Simulation summary

the orthorhombic GaCo₆Fe₅(001) surface (Immm, No. 71) (t_film = 17.9 Å) was studied in PBEsol, where its calculated band gap equals 0.00 eV.